Crystal, Case, Functional, Remark, "Core-level Ir 4f7/2 binding energy (from the Fermi level, calibrated to one measured line) [eV]", Core-level Ir 4f7/2 binding-energy shift (relative to the substrate's own line) [eV]
0.25 ML O(fcc)/Ir(111)-(2×2), "surface Ir atom (bonded to 9 Ir, and to O of the adsorbate; 1.2 Å below the adsorbate-free surface's top heavy atom; one of 2 alike) beside intact adsorbed SO2, adsorbed at an areal density of 0.98/nm²", RPBE ΔSCF on r2SCAN+rVV10 geometries, a bond of the surface opens, 60.62, -0.19